Computed values

With the Bethe-Salpeter equation (on r2SCAN's bands), we obtain for antifluorite Rb2S (Fm-3m) a binding energy of the lowest singlet exciton by the Bethe-Salpeter equation of 0.646 eV, a height of the first bright exciton above the lowest singlet of 0.000 meV, a separation of the lowest singlet from the first that isn't dark of 0.000 meV, a total oscillator strength of the first bright exciton of 2.70 per nm³, a best-polarised oscillator strength of the first bright exciton of 2.7 per nm³ and a height of the lowest singlet exciton above the lowest triplet of 131.1 meV.
With the Bethe-Salpeter equation (on r2SCAN's bands), we obtain for monoclinic Cl6PdZr (C2/m) a binding energy of the lowest singlet exciton by the Bethe-Salpeter equation of 1.793 eV and a height of the lowest singlet exciton above the lowest triplet of 682.4 meV.
Calculations on Rb2NaH2(BH4) (P3m1) with the Bethe-Salpeter equation (on r2SCAN's bands) yield a binding energy of the lowest singlet exciton by the Bethe-Salpeter equation of 1.305 eV, a height of the first bright exciton above the lowest singlet of 186 meV, a total oscillator strength of the first bright exciton of 4.99 per nm³, a best-polarised oscillator strength of the first bright exciton of 7.5 per nm³ and a height of the lowest singlet exciton above the lowest triplet of 393.1 meV.
With the Bethe-Salpeter equation (on r2SCAN's bands), we obtain for trigonal yttrium oxysulfide a binding energy of the lowest singlet exciton by the Bethe-Salpeter equation of 0.333 eV, a height of the first bright exciton above the lowest singlet of 0.000 meV and a total oscillator strength of the first bright exciton of 0.17 per nm³.
Calculations on tetragonal F3NaTl2 (I4/mmm) with the Bethe-Salpeter equation (on r2SCAN's bands) yield a binding energy of the lowest singlet exciton by the Bethe-Salpeter equation of 0.580 eV, a height of the first bright exciton above the lowest singlet of 0.000 meV, a total oscillator strength of the first bright exciton of 7.47 per nm³ and a best-polarised oscillator strength of the first bright exciton of 11.2 per nm³.
Calculations on rhombohedral AlAsF6 (R-3) (gap: G0W0) with the Bethe-Salpeter equation (on r2SCAN's bands) yield a binding energy of the lowest singlet exciton by the Bethe-Salpeter equation of 1.600 eV, a height of the first bright exciton above the lowest singlet of 0.000 meV, a total oscillator strength of the first bright exciton of 6.84 per nm³, a best-polarised oscillator strength of the first bright exciton of 10.3 per nm³ and a height of the lowest singlet exciton above the lowest triplet of 1722.1 meV.
Calculations on orthorhombic titanyl bromide (Imm2) with the Bethe-Salpeter equation (on r2SCAN's bands) yield a binding energy of the lowest singlet exciton by the Bethe-Salpeter equation of 0.712 eV, a height of the first bright exciton above the lowest singlet of 365 meV, a total oscillator strength of the first bright exciton of 0.57 per nm³, a best-polarised oscillator strength of the first bright exciton of 1.7 per nm³ and a height of the lowest singlet exciton above the lowest triplet of 38.8 meV.
With the Bethe-Salpeter equation (on r2SCAN's bands), we obtain for monoclinic F2GeOSn (C2/m) a binding energy of the lowest singlet exciton by the Bethe-Salpeter equation of 0.645 eV and a height of the lowest singlet exciton above the lowest triplet of 612.8 meV.
Calculations on Na2Ca2NCl3 (R-3m) with the Bethe-Salpeter equation (on r2SCAN's bands) yield a binding energy of the lowest singlet exciton by the Bethe-Salpeter equation of 0.825 eV, a height of the first bright exciton above the lowest singlet of 61 meV and a height of the lowest singlet exciton above the lowest triplet of 34.6 meV.
Calculations on cubic Cl2CsRb (Fm-3m) with the Bethe-Salpeter equation (on r2SCAN's bands) yield a binding energy of the lowest singlet exciton by the Bethe-Salpeter equation of 0.818 eV, a height of the first bright exciton above the lowest singlet of 0.000 meV, a separation of the lowest singlet from the first that isn't dark of 0.000 meV, a total oscillator strength of the first bright exciton of 15.51 per nm³ and a best-polarised oscillator strength of the first bright exciton of 15.5 per nm³.
Calculations on cubic B3Ba4KP6 (Im-3m) (gap: G0W0) with the Bethe-Salpeter equation (on r2SCAN's bands) yield a binding energy of the lowest singlet exciton by the Bethe-Salpeter equation of 0.208 eV and a separation of the first bright exciton from the lowest singlet of 38 meV.
With the Bethe-Salpeter equation (on r2SCAN's bands), we obtain for ferroelectric LiTaO3 (R3c) a binding energy of the lowest singlet exciton by the Bethe-Salpeter equation of 0.712 eV, a height of the first bright exciton above the lowest singlet of 172 meV, a total oscillator strength of the first bright exciton of 1.52 per nm³ and a height of the lowest singlet exciton above the lowest triplet of 173.4 meV.
With the Bethe-Salpeter equation (on r2SCAN's bands), we obtain for cubic AgF6Rb2Rh (Fm-3m) a binding energy of the lowest singlet exciton by the Bethe-Salpeter equation of 2.573 eV and a height of the lowest singlet exciton above the lowest triplet of 562.6 meV.
With the Bethe-Salpeter equation (on r2SCAN's bands), we obtain for Cs2CaCl4 (I4/mmm) a binding energy of the lowest singlet exciton by the Bethe-Salpeter equation of 1.202 eV, a height of the first bright exciton above the lowest singlet of 0.000 meV, a separation of the lowest singlet from the first that isn't dark of 0.000 meV, a total oscillator strength of the first bright exciton of 5.48 per nm³, a best-polarised oscillator strength of the first bright exciton of 8.2 per nm³ and a height of the lowest singlet exciton above the lowest triplet of 223.5 meV.
Calculations on orthorhombic Br2CsInS (Cmce) with the Bethe-Salpeter equation (on r2SCAN's bands) yield a binding energy of the lowest singlet exciton by the Bethe-Salpeter equation of 0.871 eV, a height of the first bright exciton above the lowest singlet of 112 meV, a separation of the lowest singlet from the first that isn't dark of 112 meV, a total oscillator strength of the first bright exciton of 0.52 per nm³, a best-polarised oscillator strength of the first bright exciton of 1.6 per nm³ and a height of the lowest singlet exciton above the lowest triplet of 325.4 meV.
With the Bethe-Salpeter equation (on r2SCAN's bands), we obtain for rhombohedral GeLi2O6W (R3) (gap: G0W0) a binding energy of the lowest singlet exciton by the Bethe-Salpeter equation of 0.938 eV, a height of the first bright exciton above the lowest singlet of 0.000 meV, a separation of the lowest singlet from the first that isn't dark of 0.000 meV, a total oscillator strength of the first bright exciton of 0.61 per nm³, a best-polarised oscillator strength of the first bright exciton of 0.9 per nm³ and a height of the lowest singlet exciton above the lowest triplet of 347.5 meV.
Calculations on tetragonal BC4KN4 (I4_1/a) (gap: G0W0) with the Bethe-Salpeter equation (on r2SCAN's bands) yield a binding energy of the lowest singlet exciton by the Bethe-Salpeter equation of 3.592 eV, a separation of the lowest singlet from the first that isn't dark of 478 meV and a height of the lowest singlet exciton above the lowest triplet of 1317.3 meV.
Calculations on trigonal Cd3Cl4S (P3m1) with the Bethe-Salpeter equation (on r2SCAN's bands) yield a binding energy of the lowest singlet exciton by the Bethe-Salpeter equation of 0.349 eV.
Calculations on tetragonal CuLi2S4V (P-42m) (gap: HSE06) with the Bethe-Salpeter equation (on r2SCAN's bands) yield a binding energy of the lowest singlet exciton by the Bethe-Salpeter equation of 1.188 eV, a height of the first bright exciton above the lowest singlet of 328 meV, a separation of the lowest singlet from the first that isn't dark of 201 meV, a total oscillator strength of the first bright exciton of 0.11 per nm³, a best-polarised oscillator strength of the first bright exciton of 0.2 per nm³ and a height of the lowest singlet exciton above the lowest triplet of 120.3 meV.
With the Bethe-Salpeter equation (on r2SCAN's bands), we obtain for Cs2(HF2)Br (P4/mmm) a binding energy of the lowest singlet exciton by the Bethe-Salpeter equation of 0.754 eV, a height of the first bright exciton above the lowest singlet of 0.000 meV, a total oscillator strength of the first bright exciton of 1.11 per nm³ and a height of the lowest singlet exciton above the lowest triplet of 46.9 meV.
With the Bethe-Salpeter equation (on r2SCAN's bands), we obtain for Mo2TeO8 (P-3m1) a binding energy of the lowest singlet exciton by the Bethe-Salpeter equation of 0.695 eV, a height of the first bright exciton above the lowest singlet of 0.000 meV, a total oscillator strength of the first bright exciton of 6.71 per nm³, a best-polarised oscillator strength of the first bright exciton of 10.1 per nm³ and a height of the lowest singlet exciton above the lowest triplet of 181.0 meV.
Calculations on trigonal Cl6Pb2Sr (P31m) with the Bethe-Salpeter equation (on r2SCAN's bands) yield a binding energy of the lowest singlet exciton by the Bethe-Salpeter equation of 0.336 eV, a height of the first bright exciton above the lowest singlet of 157 meV and a height of the lowest singlet exciton above the lowest triplet of 103.1 meV.
Calculations on tetragonal germanium disulfide (P4_2/nmc) with the Bethe-Salpeter equation (on r2SCAN's bands) yield a binding energy of the lowest singlet exciton by the Bethe-Salpeter equation of 0.245 eV.
With the Bethe-Salpeter equation (on r2SCAN's bands), we obtain for monoclinic MgNO2Ta (Cc) a binding energy of the lowest singlet exciton by the Bethe-Salpeter equation of 0.671 eV, a height of the first bright exciton above the lowest singlet of 399 meV and a height of the lowest singlet exciton above the lowest triplet of 42.1 meV.
Calculations on GaAlCl4 (Pnma) with the Bethe-Salpeter equation (on r2SCAN's bands) yield a binding energy of the lowest singlet exciton by the Bethe-Salpeter equation of 1.117 eV, a height of the first bright exciton above the lowest singlet of 324 meV, a separation of the lowest singlet from the first that isn't dark of 324 meV, a total oscillator strength of the first bright exciton of 3.25 per nm³, a best-polarised oscillator strength of the first bright exciton of 9.7 per nm³ and a height of the lowest singlet exciton above the lowest triplet of 1128.4 meV.
Calculations on orthorhombic gallium phosphate (C222_1) (gap: G0W0) with the Bethe-Salpeter equation (on r2SCAN's bands) yield a binding energy of the lowest singlet exciton by the Bethe-Salpeter equation of 1.141 eV, a height of the first bright exciton above the lowest singlet of 706 meV, a separation of the lowest singlet from the first that isn't dark of 523 meV, a total oscillator strength of the first bright exciton of 0.97 per nm³, a best-polarised oscillator strength of the first bright exciton of 2.9 per nm³ and a height of the lowest singlet exciton above the lowest triplet of 265.6 meV.
Calculations on matlockite-type barium fluoroiodide (P4/nmm) with the Bethe-Salpeter equation (on r2SCAN's bands) yield a binding energy of the lowest singlet exciton by the Bethe-Salpeter equation of 0.456 eV and a height of the lowest singlet exciton above the lowest triplet of 90.4 meV.
With the Bethe-Salpeter equation (on r2SCAN's bands), we obtain for K2Li12S7 (P-6) (gap: G0W0) a binding energy of the lowest singlet exciton by the Bethe-Salpeter equation of 0.579 eV and a separation of the lowest singlet from the first that isn't dark of 0.000 meV.
With the Bethe-Salpeter equation (on r2SCAN's bands), we obtain for TeF5 (P1) a binding energy of the lowest singlet exciton by the Bethe-Salpeter equation of 2.299 eV, a height of the first bright exciton above the lowest singlet of 210 meV, a total oscillator strength of the first bright exciton of 0.48 per nm³, a best-polarised oscillator strength of the first bright exciton of 1.5 per nm³ and a height of the lowest singlet exciton above the lowest triplet of 1030.8 meV.
With the Bethe-Salpeter equation (on r2SCAN's bands), we obtain for Cs2Zr3O7 (P-1) (gap: G0W0) a binding energy of the lowest singlet exciton by the Bethe-Salpeter equation of 1.312 eV, a height of the first bright exciton above the lowest singlet of 15 meV, a separation of the lowest singlet from the first that isn't dark of 0.000 meV, a total oscillator strength of the first bright exciton of 0.13 per nm³, a best-polarised oscillator strength of the first bright exciton of 0.4 per nm³ and a height of the lowest singlet exciton above the lowest triplet of 93.8 meV.
With the Bethe-Salpeter equation (on r2SCAN's bands), we obtain for monoclinic indium(III) bromide (C2/m) a binding energy of the lowest singlet exciton by the Bethe-Salpeter equation of 0.867 eV, a separation of the lowest singlet from the first that isn't dark of 104 meV and a height of the lowest singlet exciton above the lowest triplet of 159.4 meV.
Calculations on Mg3CdTa2O9 (P3c1) (gap: G0W0) with the Bethe-Salpeter equation (on r2SCAN's bands) yield a binding energy of the lowest singlet exciton by the Bethe-Salpeter equation of 1.000 eV, a height of the first bright exciton above the lowest singlet of 279 meV, a separation of the lowest singlet from the first that isn't dark of 47 meV, a total oscillator strength of the first bright exciton of 0.12 per nm³, a best-polarised oscillator strength of the first bright exciton of 0.2 per nm³ and a height of the lowest singlet exciton above the lowest triplet of 146.3 meV.